r²SCAN+rVV10 predicts that Ag2LaCl5 (C2/c) has an electron effective mass for density of states calculations of 0.60 mₑ, an effective density of states in the conduction band at 300 K of 1.2e+19 per cm³, a ΔE to next CB of 0.11 eV, an effective mass of a hole (m*_h) of 3.3 mₑ, an effective hole mass for density of states calculations of 3.2 mₑ and a hole effective density of states (Nv) at 300 K of 1.4e+20 per cm³. r²SCAN+rVV10 predicts that Bi2Sr5Te2S6 (P-3m1) has an electron effective mass for density of states calculations of 0.39 mₑ, an effective density of states in the conduction band at 300 K of 6e+18 per cm³, a ΔE to next CB of 0.21 eV, an effective mass of a hole (m*_h) of 1.7 mₑ, an effective hole mass for density of states calculations of 1.4 mₑ and a hole effective density of states (Nv) at 300 K of 4.1e+19 per cm³. DFT (r2SCAN) gives Na2AgC2O6 (P21/c) an electron effective mass for density of states calculations of 6.5 mₑ, an effective density of states in the conduction band at 300 K of 4.2e+20 per cm³, an energy separation to the next conduction band of the same spin of 0.07 eV, an effective mass of a hole (m*_h) of 6.2 mₑ, an effective hole mass for density of states calculations of 5.7 mₑ and a hole effective density of states (Nv) at 300 K of 3.4e+20 per cm³. r²SCAN+rVV10 gives LiCd2AlTe4 (I-4) an electron effective mass for density of states calculations of 0.18 mₑ, an effective density of states in the conduction band at 300 K of 1.9e+18 per cm³, a ΔE to next CB of 0.73 eV, an effective mass of a hole (m*_h) of 0.70 mₑ, an effective hole mass for density of states calculations of 1.8 mₑ and a hole effective density of states (Nv) at 300 K of 6.1e+19 per cm³. DFT (r2SCAN) gives Rb2Se2O7 (C2/c) an electron effective mass for density of states calculations of 0.74 mₑ, an effective density of states in the conduction band at 300 K of 1.6e+19 per cm³, a ΔE to next CB of 0.59 eV, an effective mass of a hole (m*_h) of 31 mₑ, an effective hole mass for density of states calculations of 23 mₑ and a hole effective density of states (Nv) at 300 K of 2.9e+21 per cm³. r²SCAN+U gives V3MgO8 (P21/c) an electron effective mass for density of states calculations of 4.2 mₑ, an effective density of states in the conduction band at 300 K of 2.2e+20 per cm³, an energy separation to the next conduction band of the same spin of 0.00 eV, an energy of the opposite-spin conduction band minimum above the CBM of 0.06 eV, an effective mass of a hole (m*_h) of 35 mₑ and an effective hole mass for density of states calculations of 13 mₑ. r²SCAN+rVV10 gives C7H12N2O2 (P-1) an electron effective mass for density of states calculations of 5.2 mₑ, an effective density of states in the conduction band at 300 K of 3e+20 per cm³, a ΔE to next CB of 0.03 eV, an effective mass of a hole (m*_h) of 2.5 mₑ, an effective hole mass for density of states calculations of 6.0 mₑ and a hole effective density of states (Nv) at 300 K of 3.7e+20 per cm³. DFT (r2SCAN) gives IrRhCaO6 (P-31c) an electron effective mass for density of states calculations of 7.9 mₑ, an effective density of states in the conduction band at 300 K of 5.6e+20 per cm³, an energy separation to the next conduction band of the same spin of 0.00 eV, an effective mass of a hole (m*_h) of 5.9 mₑ, an effective hole mass for density of states calculations of 8.2 mₑ and a hole effective density of states (Nv) at 300 K of 5.9e+20 per cm³. r²SCAN+rVV10 predicts that Sr2AcPaP4 (P2/m) has an electron effective mass for density of states calculations of 0.56 mₑ, an effective density of states in the conduction band at 300 K of 1e+19 per cm³, a ΔE to next CB of 0.09 eV, an effective mass of a hole (m*_h) of 0.52 mₑ, an effective hole mass for density of states calculations of 0.56 mₑ and a hole effective density of states (Nv) at 300 K of 1e+19 per cm³. r²SCAN+rVV10 gives InPS4 (P-42c) an electron effective mass for density of states calculations of 0.88 mₑ, an effective density of states in the conduction band at 300 K of 2.1e+19 per cm³, a ΔE to next CB of 0.61 eV, an effective mass of a hole (m*_h) of 2.5 mₑ, an effective hole mass for density of states calculations of 2.0 mₑ and a hole effective density of states (Nv) at 300 K of 7.3e+19 per cm³. DFT (r2SCAN) gives Bi3O4F (C2) an electron effective mass for density of states calculations of 0.96 mₑ, an effective density of states in the conduction band at 300 K of 2.4e+19 per cm³, a ΔE to next CB of 0.22 eV, an effective mass of a hole (m*_h) of 2.8 mₑ, an effective hole mass for density of states calculations of 4.6 mₑ and a hole effective density of states (Nv) at 300 K of 2.5e+20 per cm³. r²SCAN+rVV10 predicts that C8H8Cu2Mo4N4O13 (P-1) has an electron effective mass for density of states calculations of 13 mₑ, an effective density of states in the conduction band at 300 K of 1.2e+21 per cm³, a ΔE to next CB of 0.22 eV, an effective mass of holes within the layers of 43 mₑ, an effective hole mass for density of states calculations of 14 mₑ and a hole effective density of states (Nv) at 300 K of 1.3e+21 per cm³. r²SCAN+rVV10 predicts that Sr3GeS4 (Pmmm) has an electron effective mass for density of states calculations of 1.2 mₑ, an effective density of states in the conduction band at 300 K of 3.4e+19 per cm³, a ΔE to next CB of 1.51 eV, an effective mass of a hole (m*_h) of 0.57 mₑ, an effective hole mass for density of states calculations of 2.3 mₑ and a hole effective density of states (Nv) at 300 K of 8.9e+19 per cm³. r²SCAN+rVV10 gives C17H23NO4 (P1) an electron effective mass for density of states calculations of 3.0 mₑ, an effective density of states in the conduction band at 300 K of 1.3e+20 per cm³, a ΔE to next CB of 0.34 eV, an effective mass of a hole (m*_h) of 31 mₑ, an effective hole mass for density of states calculations of 17 mₑ and a hole effective density of states (Nv) at 300 K of 1.8e+21 per cm³. r²SCAN+rVV10 predicts that ThTlCl5 (Immm) has an electron effective mass for density of states calculations of 4.1 mₑ, an effective density of states in the conduction band at 300 K of 2.1e+20 per cm³, a ΔE to next CB of 0.12 eV, an effective mass of a hole (m*_h) of 0.96 mₑ, an effective hole mass for density of states calculations of 3.3 mₑ and a hole effective density of states (Nv) at 300 K of 1.5e+20 per cm³. DFT (r2SCAN) predicts that potassium orthostannate (P-1) has an electron effective mass for density of states calculations of 0.47 mₑ, an effective density of states in the conduction band at 300 K of 8.2e+18 per cm³, a ΔE to next CB of 1.60 eV, an effective mass of a hole (m*_h) of 11 mₑ, an effective hole mass for density of states calculations of 9.8 mₑ and a hole effective density of states (Nv) at 300 K of 7.7e+20 per cm³.